- ScPS₄, 2D form: r2SCAN EA 4.53 eV
- Na3Ba3PBi2 (P-62m), (10-10) surface, 7.2 Å film: HSE06 EA 2.72 eV
- LiCN₄H₂O, Si substitutional on C in a sheet, 1 in 4: r2SCAN+D4 (remark: doubtful) EA 1.95 eV
- W₂S₃Te (No. 12), 2D form, 2 layers: LDA EA 3.66 eV